1. a-SiO2 with an OH site density of 4.1 sites/nm², reaction [C2H3O2]* + Ti(NMe2)4 → NMe2* + [C2H3O2]Ti(NMe2)3 (Ti(NMe2)4 = tetrakis(dimethylamido)titanium) at a full inhibitor layer of acetic acid (bound by AcOH + OH* → C2H3O2* + H2O; 3.4 per nm²), at a gas pressure of 10 Pa, in a 1.45 nm² simulation cell: transition-state theory on optB88-vdW//r²SCAN+rVV10 (remark: not checked against measurements; from a constrained structure, not a true saddle; one patch of a glass that a learned potential made; the separated products may be too high; the slab has a lower form; with estimated vibrations) log10 of the net rate per site in s⁻¹, ignoring competing reactions (150 °C) -4.9, log10 of the net rate per site in s⁻¹, ignoring competing reactions (250 °C) -5.2, log10 of the net rate per site in s⁻¹, ignoring competing reactions (350 °C) -5.4
2. clean Ru(0001) surface, reaction Ru(tmm)(CO)3 → C7H5O3Ru* + H* (by C-H scission; Ru(tmm)(CO)3 = tricarbonyl(trimethylenemethane)ruthenium) at a full inhibitor layer of benzaldehyde (bound by benzaldehyde → C7H5O* + ½ H2; 2.5 per nm²), at a gas pressure of 10 Pa, in a 1.57 nm² simulation cell: transition-state theory on r²SCAN+rVV10 (remark: not checked against measurements; assumes that the H is carried off; the inhibitors move aside, over an unknown barrier; with estimated vibrations) log10 of the net rate per site in s⁻¹, ignoring competing reactions (150 °C) -16.6, log10 of the net rate per site in s⁻¹, ignoring competing reactions (250 °C) -13.7, log10 of the net rate per site in s⁻¹, ignoring competing reactions (350 °C) -11.6
3. amorphous Si3N4 with 4.3 NH2 and 4.3 NH per nm², reaction Mo(CO)6 → Mo(CO)5* + CO at a full inhibitor layer of benzotriazole (bound by benzotriazole + NH2* → C6H4N3* + NH3; 3.4 per nm²), 1.16 nm² cell, gas at 10 Pa: transition-state theory on ωB97M-V//r²SCAN+rVV10 (remark: not checked against measurements; a higher saddle may lie on the way; from a constrained structure, not a true saddle; its edge-sharing tetrahedra may be unusually reactive; one patch of a glass that a learned potential made; the constraint may raise the top; the slab has a lower form; with estimated vibrations) log10 of the net rate per site in s⁻¹, ignoring competing reactions (150 °C) -29.6, log10 of the net rate per site in s⁻¹, ignoring competing reactions (250 °C) -24.0, log10 of the net rate per site in s⁻¹, ignoring competing reactions (350 °C) -20.2